Calculated properties

The reaction Ru(tmm)(CO)3 → Ru(tmm)(CO)2* + CO (Ru(tmm)(CO)3 = tricarbonyl(trimethylenemethane)ruthenium) at a full inhibitor layer of acetylacetone (enol) (bound by Hacac + NH2* → C5H7O2* + NH3; 3.4 per nm²), less one molecule per cell, on a-Si₃N₄ with an areal density of 4.3 per nm² for NH₂ and 4.3 per nm² for NH (1.16 nm² supercell, gas pressure 10 Pa) was studied in transition-state theory on ωB97M-V//r²SCAN+rVV10 (remark: not checked against measurements; from a constrained structure, not a true saddle; its edge-sharing tetrahedra may be unusually reactive; one patch of a glass that a learned potential made; the slab has a lower form; with estimated vibrations), where its log10 of the rate constant of the reaction from the adsorbed state in s⁻¹ (250 °C) equals -2.6.